PBEsol gives a (010)-oriented surface of YHOSe in P2_1/m (11.8 Å film) a VBM depth below vacuum of 4.96 eV.
PBEsol+D3(BJ) gives a (110)-oriented surface of GaInAsSb in P222_1 (4.3 Å film) a VBM depth below vacuum of 4.94 eV.
r²SCAN+D4 predicts that a (100)-oriented surface of KIO2F2 in Pca2_1 (4.1 Å film) has a VBM depth below vacuum of 7.35 eV.
HSE06+D3(BJ) predicts that a 2D sheet of MoW4S6Te4 in Cm (2 layers) (remark: doubtful) has a VBM depth below vacuum of 4.57 eV.